Task: estimate the r2SCAN result for BeNd2O4 in Pna2_1, no. 33.
Answer: K_0 132 GPa